Computed values

Crystal  System  Functional  Remark  Result
otherwise H-covered Si(110)  reaction PH2C(CH3)3(g) → PH2* + C(CH3)3* (dissociative adsorption) at two bonded surface atoms (bare Si and bare Si), 1.25 nm² cell  r2SCAN+rVV10  -  zero-point correction to ΔE_rxn, from the separated reactants to the product 0.01 eV
bare HfO2(-111) slab of the monoclinic polymorph  reaction HfCl3* → HfCl2* + Cl* (further dissociation; following HfCl4 → HfCl3* + Cl*; the grafted Hf is bonded to two O of the surface), 1.31 nm² surface cell  r2SCAN+rVV10  the initial surface has a lower form  ZPE(final state) − ZPE(initial state) -0.01 eV
Si0.5Ge0.5(100)-(2×1), with one H on each dimer atom  etch step (*Ge)2(*SiH)GeH + F2(g) → (*Ge)(*SiH)GeHF + *GeF (F2 breaking the Ge-Ge back bond), 1.22 nm² surface cell  r2SCAN+rVV10  one random arrangement of the alloy  change in zero-point energy from the separated reactants to the product 0.04 eV
hydrogenated amorphous silicon nitride (a-SiN:H, 20 at.% H, Si44N62H26 supercell)  reaction Si-H + H2 → Si-H + H2 of one molecule with one Si-H bond, attack at Si bearing 1 H and 3 N, leaving H attached to 1 Si, one 1.47 Å bond chosen as representative  r2SCAN+rVV10  the glass is a bond-switching model; an exchange, so it measures only a rearrangement of the glass  zero-point vibrational energy correction to ΔE_rxn (from the separated molecule and glass, by-product taken out to the gas phase) 0.00 eV
amorphous Zn2SiO4  reaction Si-O + HF → Si-F + H-O of one molecule with one Si-O bond, at one 1.65 Å bond picked for a low product, with the attacked Si bonded to 4 O, and the leaving O to 1 Si and 2 Zn at angles of 119° and 123° to the bond  r2SCAN+rVV10  a learned potential made the glass; other bonds change too; the molecule splits at another bond first  ZPVE contribution to the reaction energy ΔEr (w.r.t. the gas-phase reactant and guest-free glass) 0.10 eV
GaAs(110), with one OH on each top Ga and one H on each top As  etch step *Ga + *AsH2 + HCl(g) → *Ga-Cl + AsH3(g) (HCl turning AsH2 into AsH3; once the site has reacted with 1 HCl), 1.35 nm² surface cell  r2SCAN+rVV10  a surface atom is also pulled from its site; the surface is metastable, as it has a lower form  zero-point correction to ΔEr, non-interacting reactants to non-interacting products -0.02 eV
W(110) whose terrace holds 3.5 F atoms per nm²  etch step *WF + *F → WF2(g) (the W is an adatom, and takes F from the terrace), 1.13 nm² surface cell  r2SCAN+rVV10  its electronic state is in doubt  ΔE_ZPE for the reaction to the separated products -0.03 eV
clean Ge(001)-2×1  reaction GeCl2(g) → GeCl2* (addition to dangling bonds; the Ge atom bridges the two sites) at the two atoms of one dimer (bare Ge and bare Ge), 2.56 nm² cell  r2SCAN+rVV10  -  zero-point correction to ΔE_rxn, from the separated reactants to the product 0.04 eV
5-coordinated surface site of ScF3 (100)  ligand transfer F* + AlCl(CH3)2 → CH3* + AlFCl(CH3), which hands CH3 to a top Sc atom (originally bonded to 5 F), 1.62 nm² surface cell  r2SCAN+rVV10  the product has a lower form  zero-point correction to ΔEr, non-interacting reactants to non-interacting products -0.03 eV
a-SiO_x with x = 1.75 (simulation cell: Si40O70)  reaction Si-O + NH3 → Si-NH2 + H-O of one molecule with one Si-O bond, one bond chosen as representative, 1.61 Å long, coordination 4 O at the attacked Si and 2 Si at the leaving O, angle at that O 142°  r2SCAN+rVV10  the glass is a bond-switching model  ZPVE contribution to the reaction energy ΔEr (w.r.t. the gas-phase reactant and guest-free glass) 0.09 eV
Si3N4 (amorphous, surface NH2: 4.3 nm⁻², surface NH: 4.3 nm⁻²)  etch step (*N)2(*NH)Si(NH2) + H2O(g) → (*N)2(*NH)Si(OH) + NH3(g) (H2O replacing NH2), initial d(Si-N) = 1.71, 1.71, 1.81, 1.85 Å at the reacting Si, 1.71 Å bond broken, cell area 1.16 nm²  r2SCAN+rVV10  its edge-sharing tetrahedra may be unusually reactive; one patch of a glass that a learned potential made; one site of one small amorphous model; other bonds change too; the surface is metastable, as it has a lower form  ZPVE term in ΔEr (sep. reactants → sep. products) -0.02 eV
AlN(0001) with adsorbed H  reaction In(CH3)3(g) + H* → In(CH3)2* + CH4(g) (exchange with a surface group; the molecule's C atom bonds to the surface group's H atom, and the rest of the molecule stays on the surface) at a surface Al atom, fractional H surface coverage 0.75, slab supercell with 1.00 nm² surface area per side  r2SCAN+rVV10  other bonds change too  change in the reaction energy on including ZPE, for separated reactants going to separated products 0.12 eV
H-terminated Si0.75Ge0.25(001)-(2×1), pseudomorphically strained to Si (−1.0%)  reaction H(g) + H* → H2(g) (abstraction by a radical) at a surface Si atom, 2.36 nm² surface cell  r2SCAN+rVV10  one random arrangement of the alloy  change in the reaction energy on including ZPE, for separated reactants going to separated products 0.06 eV
otherwise H-covered diamond(001)-2×1  reaction Cl* + H* → HCl(g) (recombinative desorption) at the two atoms of one dimer (C-Cl and C-H), 1.01 nm² surface cell  r2SCAN+rVV10  -  ZPE contribution to the reaction energy, taken to the separated products -0.19 eV
bare tetragonal SrTiO3(001), SrO-ended  etch step SF4(g) → F (on 2 Sr) + F (on 3 Sr and 1 Ti) + SF2 (on 2 O and 2 Sr) (SF4 breaking its S-F bond), 1.21 nm² cell  r2SCAN+rVV10  -  change in zero-point energy from the separated reactants to the product -0.01 eV
amorphous SiO2 functionalized with Si-CH3 at 4.1 groups per nm²  etch step (*O)3Si(CH3) + HF(g) → (*O)3SiF + CH4(g) (HF replacing CH3), reacting Si initially has nearest neighbors O at 1.61, 1.64 and 1.66 Å and C at 1.84 Å and loses its bond to the one at 1.84 Å, 1.45 nm² cell  r2SCAN+rVV10  may include the release of crowding strain; one patch of a glass that a learned potential made; one site of one small amorphous model  ZPVE term in ΔEr (sep. reactants → sep. products) 0.04 eV